Simulation summary

| Formula | System | Method | Remark | Result |
|---|---|---|---|---|
| ZrO₂(1̄11) (monoclinic, hydroxylated, bridging OH at 4.5 nm⁻²) | Cl atom (bonded to Hf; one of 2 alike) of intact adsorbed HfCl4, areal coverage of 0.75 per square nanometer | r2SCAN ΔSCF on r2SCAN+rVV10 geometries | not checked against measurements; a bond of the surface opens | core-level Cl 2p3/2 binding-energy shift (relative to Cl bonded to Hf in gaseous HfCl4) -3.09 eV; initial-state part of the Cl 2p3/2 shift (relative to Cl bonded to Hf in gaseous HfCl4) -2.05 eV; final-state (screening) part of the Cl 2p3/2 shift (relative to Cl bonded to Hf in gaseous HfCl4) -1.04 eV |
| pristine Ru(0001) | Cl atom (bonded to Si) of intact adsorbed SiCl2, areal coverage of 0.99 per square nanometer | RPBE ΔSCF on r2SCAN+rVV10 geometries | not checked against measurements; at best metastable, as a reacted form is lower | core-level Cl 2p3/2 binding-energy shift (relative to Cl bonded to Si in gaseous SiCl2, after adding the adsorbate-free surface's work function) -2.42 eV |
| bare CoSi₂(111) slab whose topmost trilayer is Si–Co–Si | Cl atom (bonded to Si and Co of the surface) of reacted SiMeCl3 (split into CH3Cl2Si (on Co and Si) and Cl (on Co and Si)), areal coverage of 0.91 per square nanometer | RPBE ΔSCF on r2SCAN+rVV10 geometries | not checked against measurements; other products may be lower | core-level Cl 2p3/2 binding-energy shift (relative to Cl bonded to Si in gaseous SiMeCl3, after adding the adsorbate-free surface's work function) -2.25 eV |
| amorphous Si3N4 with 4.3 NH2 and 4.3 NH per nm² | Cl atom (bonded to Si; accepting an H bond from N; one of 2 alike) of intact adsorbed SiCl4, coverage 0.86 per nm² | PBEsol ΔSCF on r2SCAN+rVV10 geometries | not checked against measurements; one small patch, and a learned potential made the glass; the surface is metastable, as it has a lower form; a bond of the surface opens | core-level Cl 2p3/2 binding-energy shift (relative to Cl bonded to Si in gaseous SiCl4) -3.41 eV |